Calculated properties

Task: estimate the rev-vdW-DF2//r2SCAN+rVV10 result for the reaction [C2H3O2]* + Ru(chd)(CO)3 → [C2H3O2]Ru(chd)(CO)2* + CO (Ru(chd)(CO)3 = tricarbonyl(1,3-cyclohexadiene)ruthenium) at a full inhibitor layer of acetic acid (bound by AcOH + OH* → C2H3O2* + H2O; 0.7 per nm²) on SiOCH model surface of methylated a-SiO2 (2.8 Si-CH3/nm², 1.4 OH/nm²) (1.45 nm² supercell) (remark: not checked against measurements; an unconfirmed saddle; one patch of a glass that a learned potential made; the slab may have a lower form).
Answer: transition-state energy (relative to the separated reactants) 1.38 eV and activation barrier (from the adsorbed state) 1.88 eV

Task: estimate the HSE result for interstitial H atom in the vicinity of the a-Al2O3/a-SiO2 interface (distance to interface 2 = 4.9 Å, in a-Al2O3, CN(O) = 1 at q = +1, CN(Al) = 2 at q = -1) (remark: one site in one model; the H stays a proton, with its electrons on the stack's own atoms; this method missed its lab check).
Answer: isotropic Al-27 hyperfine coupling of the atom with the most spin (charge state 0) 456.0 MHz

Q: What does r2SCAN on r2SCAN+rVV10 geometries give for a freestanding (110)-oriented nonpolar Pbcn ZrO2 thin film with a thickness of 4 cation layers (Miller indices referred to a 5.0 × 5.6 × 5.2 Å cell, clean surface) (remark: not checked against measurements; the Pbcn crystal isn't quite a minimum; it may have no barrier to the lower form; only metastable)?
A: The surface energy (mean of both faces) is 1.5 J/m2, the energy relative to the bulk monoclinic (P21/c) phase is 578.2 meV per cation and the magnitude of the difference between its faces' vacuum levels is 0.00 eV.

Q: What does HSE06 ΔSCF on r2SCAN geometries give for a Ga atom (neighbours O at 1.80, 1.80, 1.86 and 1.97 Å; nearest metal Zn at 2.96 Å; 2.42 Å from the defect) at interstitial H (charge +1; as a hydroxyl; nearest metals Ga at 2.4 Å, In at 2.6 Å, Zn at 2.8 Å, Ga at 3.2 Å and Zn at 3.3 Å) in amorphous InGaZnO4 of low density (4.75 g/cm³) (remark: not checked against measurements; a learned potential made the glass; without the cell's charged background, about 0.2 eV higher per unit of positive charge)?
A: The core-level Ga 2p binding-energy shift (relative to its element's mean in the defect-free film) is 0.34 eV.

Q: What does HSE06 on r2SCAN+rVV10 geometries give for the antipolar Pbca phase of Hf0.5Zr0.5O2 with 6.25% Ti substitution on the cation sublattice (εxx = εyy = 0% referred to the polar phase's (001) plane, this phase's own lowest-energy orientation, one SQS realization, Hf15Zr15Ti2O64) (remark: not checked against measurements)?
A: The calculated band gap (counting any defect levels) is 4.7 eV.

Q: What does rev-vdW-DF2 give for the band of the symmetric Si-H stretch of SiH2 bonded to Cl and Sn (one mode per cell) at the reacting site after the step SiH2Cl2(g) → SiH2Cl* + Cl* (at the two atoms of one dimer (bare Si and bare Sn)) on otherwise H-covered Si(001)-2×1 (2.4 nm² cell) (remark: the product may have lower forms)?
A: The mean length of the stretching bonds is 1.494 Å.

Q: What does r²SCAN give for Cu at the [1-210](10-13) STGB in hcp Ru (tilt axis [1-210], boundary plane (10-13)) (Ru substitutional site, 3.6 Å off the boundary plane, 1 solute/0.67 nm²) (remark: this method missed its lab check)?
A: The segregation energy from a substitutional site in bulk Ru (negative if bound) is -0.09 eV.

Q: What does r2SCAN with semicore states give for an O atom (bonded to 3 In at 2.07 to 2.20 Å) in amorphous 2:1:1 indium-gallium-zinc oxide (defect-free, melt-quenched sample 5) (remark: such values missed their lab check; a learned potential made the glass)?
A: The quadrupole coupling C_Q of ¹⁷O is 4.12 MHz.

Q: What does rev-vdW-DF2 give for CNH adsorbed on Al/Co-terminated CoAl(110)?
A: The shortest bond from adsorbate C to surface Co is 1.75 Å, the shortest bond from adsorbate C to surface Al is 2.50 Å, the shortest bond from adsorbate N to surface Co is 2.11 Å, the C-N bond length within the adsorbate is 1.26 Å and the N-H bond length within the adsorbate is 1.02 Å.

Q: What does HSE06 on r2SCAN geometries give for an O atom (bonded to 1 In and 3 Ga at 1.85 to 2.36 Å) in amorphous 2:2:1 indium-gallium-zinc oxide (defect-free, melt-quenched sample 5) (remark: such values missed their lab check; a learned potential made the glass)?
A: The quadrupole coupling C_Q of ¹⁷O is 2.98 MHz.

Q: What does optB88-vdW//r2SCAN+rVV10 give for the reaction O-H* + Ta(NMe2)5 → O-Ta(NMe2)4* + HNMe2 (Ta(NMe2)5 = pentakis(dimethylamido)tantalum) on a-Al2O3 slab with 7.2 surface OH per nm² (1.11 nm² supercell) (remark: not checked against measurements; one patch of a glass that a learned potential made; other bonds change too; the slab has a lower form)?
A: The reaction energy (from the separated reactants to the adsorbed products) is -2.43 eV, the reaction energy (from the separated reactants to the separated products) is -1.45 eV and the desorption energy of the gaseous product is 0.97 eV.

Q: What does r²SCAN give for a Ga atom (bonded to 4 O; 3.96 Å from the defect) at interstitial H (charge -1; as H on metal; nearest metals In at 1.9 Å, In at 2.1 Å, In at 3.0 Å, Zn at 3.3 Å and Ga at 3.6 Å) in amorphous 4:2:3 indium-gallium-zinc oxide (remark: not checked against measurements; a learned potential made the glass; usually not the lowest form at this charge; without the cell's charged background, about 0.2 eV higher per unit of positive charge; with the core hole its sign may differ)?
A: The initial-state Ga 1s binding-energy shift (relative to its element's mean in the defect-free film) is 0.29 eV and the initial-state Ga 1s binding-energy shift (relative to the same atom without the defect) is -0.06 eV.

Task: estimate the rev-vdW-DF2 result for surface-bound CH3CHCH on aluminum-terminated RuAl(100) (remark: this method missed its lab check).
Answer: formation energy (against CH4(g) and H2(g)) 2.64 eV

Q: What does r²SCAN give for an O atom (bonded to 2 In and 2 Zn; 2.74 Å from the defect) at interstitial H (charge -1; as H on metal; nearest metals In at 1.9 Å, In at 2.0 Å, In at 2.2 Å, Zn at 2.9 Å and In at 3.5 Å) in amorphous 5:1:6 indium-gallium-zinc oxide (remark: not checked against measurements; a learned potential made the glass; usually not the lowest form at this charge; includes a lasting rearrangement of the glass; without the cell's charged background, about 0.2 eV higher per unit of positive charge; with the core hole its sign may differ)?
A: The initial-state O 1s binding-energy shift (relative to its element's mean in the defect-free film) is -0.21 eV and the initial-state O 1s binding-energy shift (relative to the same atom without the defect) is 0.01 eV.

Task: estimate the r2SCAN+rVV10 result for AlMe2Cl adsorbed on bare rutile SnO2(110) (not dissociated, surface concentration 0.78E14 cm-2) (remark: at best metastable, as a reacted form is lower in r2SCAN+rVV10).
Answer: net Bader charge on the adsorbate 0.22 e and vacuum level shift on adsorption -0.01 eV

Task: estimate the GGA-PBEsol result for the antipolar Pbca phase of Hf0.5Zr0.5O2 with 6.25% cation-site Ga and 3.12% anion-site F substitution (stress-free, Hf15Zr15Ga2O62F2 SQS supercell, one configuration) (remark: not checked against measurements).
Answer: shortest edge of the pseudocubic cell 4.993 Å, middle edge of the pseudocubic cell 5.058 Å and longest edge of the pseudocubic cell 5.222 Å